[PET-OMat-S+D3(BJ) (machine-learned potential)] trigonal Hg2 Se1 Te3 Zn2 (space group P3m1, No. 156), neutral Va_Zn (site 2 of 2), 32-atom cell, from the pure elements: formation energy = 1.84 eV
[r²SCAN+SOC] Ta7Nb5 (space group Cmmm), Cr substituting for Nb (site 3 of 3), 1 in 10: density of states within about 0.4 eV of the Fermi level = 1.298 states/eV per atom
[DFT (PBEsol)] Nb2Cr (space group I4/mmm), neutral Nb-on-Cr antisite, 27-atom cell, Cr-rich: formation energy = 0.09 eV
[vdW-DF-cx] tetragonal Cu1 Ga2 Te4 (space group I-42m, No. 121), (101) facet, 5.2 Å film (remark: doubtful: it includes the strain energy of another functional's geometry): surface energy = 0.55 J/m²
[PET-OMat-S (machine-learned potential)] triclinic As2 Bi3 Sb1 Y6 (space group P-1, No. 2), Ca_Y (next to 3 As and 3 Bi), 1 in 18: substitution energy = 0.56 eV
[hybrid DFT (HSE06)] tetragonal Mg1 Se4 Sn1 Zn2 (space group I-42m, No. 121): electron effective mass = 0.37 electron masses
[hybrid DFT (HSE06)] orthorhombic ordered AlP0.5As0.5 (space group Pmn21, No. 31), (100) facet, 9.8 Å film: surface energy = 0.80 J/m²
[DFT (r2SCAN)] cubic perovskite strontium titanate, Re_Sr, 1 in 8 (remark: doubtful: the cell's symmetry or starting geometry may have kept it from a lower structure): substitution energy = 10.80 eV
[hybrid DFT (HSE06)] tetragonal Al4 Au3 Ga1 La2 (space group P-4m2, No. 115): formation energy = -0.80 eV per atom
[DFT (r2SCAN)] Sc2RhGeSi (space group C2/m), (001) surface, 8.4 Å film: surface energy = 1.34 J/m²
[DFT (r2SCAN)] tetragonal In1 Ir2 W1 (space group P4/mmm, No. 123), (110) facet, 8.1 Å film: mean distance to the nearest neighbour = 2.665 Å, distance between the film's outermost nuclei = 7.197 Å, shortest distance between two atoms = 2.552 Å
[PBEsol+D3] monoclinic Hg6 Mg2 S1 Se1 Te6 (space group Pm, No. 6) (remark: doubtful: it includes the strain energy of another functional's geometry): formation energy = -0.34 eV per atom
[EAM (force field)] monoclinic Co6 Fe3 Ni4 Pd2 (space group Cm, No. 8): shear modulus (Hill average) = 52.74 GPa, Young's modulus (Hill average) = 142.4 GPa, highest zone-centre vibration of the computed cell = 280.0 cm⁻¹, Poisson's ratio (Hill average) = 0.349, longitudinal speed of sound in a polycrystal = 4.997 km/s, transverse speed of sound in a polycrystal = 2.403 km/s
[DFT (PBEsol)] tetragonal Au1 Cu1 Pt1 Ti1 (space group I-4m2, No. 119), (100) facet, 9.7 Å film: surface energy = 2.06 J/m²
[PBEsol+DMFT] C54 titanium disilicide: largest lasting moment of a d shell in the paramagnet = 0.076 μB, largest instantaneous moment of a d shell = 1.637 μB, mass enhancement of the quasiparticles = 1.094
[DFT (r2SCAN)] ZrTi3Au4 (space group P4mm), neutral Zr vacancy, 32-atom cell: density of states within about 0.4 eV of the Fermi level = 0.694 states/eV per atom
[hybrid DFT (HSE06)] hexagonal Ir1 Np1 Sn1 (space group P-62m, No. 189): density of states within about 0.2 eV of the Fermi level = 0.277 states/eV per atom, spin polarisation near the Fermi level = 49.42 %, largest spin moment on one atom = 3.121 μB
[DFT (PBEsol)] trigonal O8 Si1 Sr1 V2 (space group P-3, No. 147), neutral Va_O (3-fold site), 36-atom cell, from the pure elements: formation energy = 4.87 eV
[r²SCAN+SOC] hexagonal B1 P1 Ta2 (space group P63/mmc, No. 194), (11-20) facet, 8.3 Å film (remark: doubtful: it includes the strain energy of another functional's geometry): surface energy = 3.24 J/m²
[MACE-MPA-0 (machine-learned potential)] Ti3Cu3O (space group Fd-3m): formation energy = -0.86 eV per atom
[r²SCAN+rVV10] tetragonal Ca4 Mg1 (space group I4/m, No. 87), (100) facet, 9.6 Å film: density of states within about 0.2 eV of the Fermi level = 1.121 states/eV per atom
[DFT (PBEsol)] tetragonal Ru3 Si2 V1 (space group P4/mmm, No. 123), (110) facet, 8.2 Å film: density of states within about 0.2 eV of the Fermi level = 0.616 states/eV per atom, spin polarisation near the Fermi level = 2.60 %
[DFT (PBEsol)] Al3GaTeSeS2 (space group Pm): density = 3.394 g/cm³, mean distance to the nearest neighbour = 2.374 Å, lattice constant a = 5.798 Å, lattice constant b = 3.793 Å, lattice constant c = 9.376 Å, β of the conventional cell = 90.67 °
[hybrid DFT (HSE06)] cubic Bi3 Y4 (space group I-43d, No. 220), Cd_Bi, 1 in 12: density of states within about 0.4 eV of the Fermi level = 0.813 states/eV per atom